Calculated properties

3C-SiC [F-43m], Al on C's site by r2SCAN (remark: this charge state isn't settled) → closest aluminum–silicon distance, charge state +2 2.25 Å, Al off-site displacement, q = +2 0.01 Å